{"formula": "amorphous In-Ga-Zn oxide (In:Ga:Zn = 2:1:1)", "case": "In atom (bonded to 6 O; 3.84 Å from the defect) at an O vacancy holding one H (charge +1; as H on metal; the missing O was bonded to 1 In, 1 Ga and 1 Zn; nearest metals Zn at 1.7 Å, In at 2.1 Å, Ga at 2.5 Å, Ga at 3.0 Å and Zn at 3.6 Å)", "xc": "r2SCAN meta-GGA", "remark": "not checked against measurements; a learned potential made the glass; includes a lasting rearrangement of the glass; without the cell's charged background, about 0.2 eV higher per unit of positive charge; with the core hole its sign may differ", "initial-state In 1s core-level binding energy shift relative to the In average in the defect-free film [eV]": -0.21, "change in the atom's initial-state In 1s binding energy on introducing the defect [eV]": 0.39}
{"formula": "glassy InGaZnO4", "case": "In atom (bonded to 5 O; 3.75 Å from the defect) at an O vacancy (charge 0; the missing O was bonded to 2 In and 1 Ga; nearest metals Ga at 1.7 Å, In at 1.9 Å, In at 2.7 Å, In at 3.5 Å and In at 3.6 Å)", "xc": "r2SCAN meta-GGA", "remark": "not checked against measurements; a learned potential made the glass; with the core hole its sign may differ", "initial-state In 1s core-level binding energy shift relative to the In average in the defect-free film [eV]": 0.10, "change in the atom's initial-state In 1s binding energy on introducing the defect [eV]": -0.10}
{"formula": "indium gallium oxide (amorphous, 1 In per 1 Ga)", "case": "In atom (bonded to 6 O; 2.63 Å from the defect) at interstitial H (charge +1; as a hydroxyl; nearest metals Ga at 2.4 Å, Ga at 2.5 Å, In at 2.5 Å, In at 2.6 Å and Ga at 3.1 Å)", "xc": "r2SCAN meta-GGA", "remark": "not checked against measurements; a learned potential made the glass; without the cell's charged background, about 0.2 eV higher per unit of positive charge; with the core hole its sign may differ", "initial-state In 1s core-level binding energy shift relative to the In average in the defect-free film [eV]": -0.25, "change in the atom's initial-state In 1s binding energy on introducing the defect [eV]": 0.18}
{"formula": "amorphous In-Ga-Zn-O (In:Ga:Zn = 5:1:3)", "case": "In atom (bonded to 6 O; 3.35 Å from the defect) at an O vacancy (charge +2; the missing O was bonded to 1 In, 1 Ga and 2 Zn; nearest metals Zn at 2.0 Å, Zn at 2.3 Å, In at 2.6 Å, Ga at 2.9 Å and Ga at 3.2 Å)", "xc": "r2SCAN meta-GGA", "remark": "not checked against measurements; a learned potential made the glass; includes a lasting rearrangement of the glass; without the cell's charged background, about 0.2 eV higher per unit of positive charge; with the core hole its sign may differ", "initial-state In 1s core-level binding energy shift relative to the In average in the defect-free film [eV]": -0.18, "change in the atom's initial-state In 1s binding energy on introducing the defect [eV]": 0.13}
{"formula": "amorphous In-Ga-Zn oxide (In:Ga:Zn = 10:1:1)", "case": "In atom (bonded to 5 O; 3.47 Å from the defect) (the lower in shift of 2 such) at interstitial H (charge -1; as a hydroxyl; nearest metals Zn at 2.5 Å, In at 2.6 Å, In at 2.6 Å, In at 3.0 Å and In at 3.3 Å)", "xc": "r2SCAN meta-GGA", "remark": "not checked against measurements; a learned potential made the glass; it may ionize in a larger cell; metals trap two of the electrons, and in HSE06 such forms are almost never as stable as charge +1; without the cell's charged background, about 0.2 eV higher per unit of positive charge; with the core hole its sign may differ", "initial-state In 1s core-level binding energy shift relative to the In average in the defect-free film [eV]": -0.17, "change in the atom's initial-state In 1s binding energy on introducing the defect [eV]": 0.00}
{"formula": "amorphous In-Ga-Zn-O (In:Ga:Zn = 3:1:2)", "case": "In atom (bonded to 5 O; 3.98 Å from the defect) at an O vacancy (charge 0; the missing O was bonded to 2 In, 1 Ga and 1 Zn; nearest metals In at 1.5 Å, In at 1.7 Å, Ga at 2.3 Å, Zn at 2.9 Å and Ga at 3.4 Å)", "xc": "r2SCAN meta-GGA", "remark": "not checked against measurements; a learned potential made the glass; includes a lasting rearrangement of the glass; with the core hole its sign may differ", "initial-state In 1s core-level binding energy shift relative to the In average in the defect-free film [eV]": -0.04, "change in the atom's initial-state In 1s binding energy on introducing the defect [eV]": 0.05}
{"formula": "amorphous In-Ga-Zn-O (In:Ga:Zn = 1:1:2)", "case": "In atom (bonded to 5 O; to 6 O without the defect; 3.80 Å from the defect) at interstitial H (charge -1; as a hydroxyl; nearest metals Ga at 2.5 Å, Zn at 2.8 Å, In at 2.9 Å, Ga at 3.0 Å and Zn at 3.3 Å)", "xc": "r2SCAN meta-GGA", "remark": "not checked against measurements; a learned potential made the glass; metals trap two of the electrons, and in HSE06 such forms are almost never as stable as charge +1; includes a lasting rearrangement of the glass; without the cell's charged background, about 0.2 eV higher per unit of positive charge; with the core hole its sign may differ", "initial-state In 1s core-level binding energy shift relative to the In average in the defect-free film [eV]": 0.49, "change in the atom's initial-state In 1s binding energy on introducing the defect [eV]": 0.59}
{"formula": "amorphous In-Ga-Zn oxide (In:Ga:Zn = 3:1:1)", "case": "In atom (bonded to 6 O; 3.88 Å from the defect) at an O vacancy holding one H (charge +1; as H on metal; the missing O was bonded to 1 In and 3 Zn; nearest metals Zn at 2.0 Å, Zn at 2.1 Å, Zn at 2.4 Å, In at 2.5 Å and In at 3.0 Å)", "xc": "r2SCAN meta-GGA", "remark": "not checked against measurements; a learned potential made the glass; without the cell's charged background, about 0.2 eV higher per unit of positive charge; with the core hole its sign may differ", "initial-state In 1s core-level binding energy shift relative to the In average in the defect-free film [eV]": -0.13, "change in the atom's initial-state In 1s binding energy on introducing the defect [eV]": 0.13}
{"formula": "amorphous In-Ga-Zn-O (In:Ga:Zn = 4:2:3)", "case": "In atom (neighbours O at 2.12, 2.13, 2.15 and 2.22 Å; H at 1.87 Å; nearest metal In at 3.10 Å; 1.87 Å from the defect) at an O vacancy holding one H (charge +1; as H on metal; the missing O was bonded to 2 In and 1 Zn; nearest metals In at 2.0 Å, Zn at 2.1 Å, In at 2.1 Å, Ga at 3.5 Å and In at 3.5 Å)", "xc": "r2SCAN meta-GGA", "remark": "not checked against measurements; a learned potential made the glass; without the cell's charged background, about 0.2 eV higher per unit of positive charge; with the core hole its sign may differ", "initial-state In 1s core-level binding energy shift relative to the In average in the defect-free film [eV]": 0.85, "change in the atom's initial-state In 1s binding energy on introducing the defect [eV]": 0.57}
{"formula": "amorphous In-Ga-Zn oxide (In:Ga:Zn = 2:1:2)", "case": "In atom (with a share of the trapped electrons; neighbours O at 2.19, 2.29, 2.36 and 2.45 Å; nearest metal Zn at 2.55 Å; 2.69 Å from the defect) at interstitial H (charge -1; as a hydroxyl; nearest metals Zn at 2.5 Å, In at 2.7 Å, Ga at 2.7 Å, Ga at 2.9 Å and Ga at 3.0 Å)", "xc": "r2SCAN meta-GGA", "remark": "not checked against measurements; a learned potential made the glass; it may ionize in a larger cell; metals trap two of the electrons, and in HSE06 such forms are almost never as stable as charge +1; includes a lasting rearrangement of the glass; without the cell's charged background, about 0.2 eV higher per unit of positive charge; with the core hole its sign may differ", "initial-state In 1s core-level binding energy shift relative to the In average in the defect-free film [eV]": 0.10, "change in the atom's initial-state In 1s binding energy on introducing the defect [eV]": -0.23}
{"formula": "glassy In2O3", "case": "In atom (bonded to 5 O; 2.95 Å from the defect) at an O vacancy holding two H (charge +2; as one H on metal and a hydroxyl; the missing O was bonded to 4 In; nearest metals In at 2.1 Å, In at 2.5 Å, In at 2.8 Å, In at 2.9 Å and In at 3.5 Å)", "xc": "r2SCAN meta-GGA", "remark": "not checked against measurements; a learned potential made the glass; without the cell's charged background, about 0.2 eV higher per unit of positive charge; with the core hole its sign may differ", "initial-state In 1s core-level binding energy shift relative to the In average in the defect-free film [eV]": 0.50, "change in the atom's initial-state In 1s binding energy on introducing the defect [eV]": 0.21}
{"formula": "amorphous In-Zn oxide (In:Zn = 1:1)", "case": "In atom (bonded to 6 O; 3.83 Å from the defect) at an O vacancy (charge +2; the missing O was bonded to 1 In and 3 Zn; nearest metals Zn at 1.9 Å, In at 2.1 Å, Zn at 2.2 Å, Zn at 3.1 Å and Zn at 3.2 Å)", "xc": "r2SCAN meta-GGA", "remark": "not checked against measurements; a learned potential made the glass; without the cell's charged background, about 0.2 eV higher per unit of positive charge; with the core hole its sign may differ", "initial-state In 1s core-level binding energy shift relative to the In average in the defect-free film [eV]": -0.03, "change in the atom's initial-state In 1s binding energy on introducing the defect [eV]": 0.35}